1. Sn5Ge3Pb4 in P3m1: GGA-PBEsol average volume per atom 33.4 Å^3/atom
2. Al8As3Sb5 in R3m, R3m order with 25% unlike pairs: r2SCAN meta-GGA average volume per atom 27.0 Å^3/atom
3. Zn2OCl2 in Fddd, uniaxial [001] strain of +0.5%: HSE06 hybrid DFT average volume per atom 17.4 Å^3/atom
4. Mg2Ca2SiGe in Pmc21: GGA-PBEsol average volume per atom 22.5 Å^3/atom
5. Sn2Ge3 in R3m: r2SCAN meta-GGA average volume per atom 27.6 Å^3/atom
6. C12H4Cl4Se2S4 in P-1: r2SCAN+rVV10 average volume per atom 15.6 Å^3/atom
7. Ru3WNbTi in P4mm: r2SCAN meta-GGA average volume per atom 15.1 Å^3/atom
8. AlTi7N2 in Fm-3m: DFT-LDA average volume per atom 13.6 Å^3/atom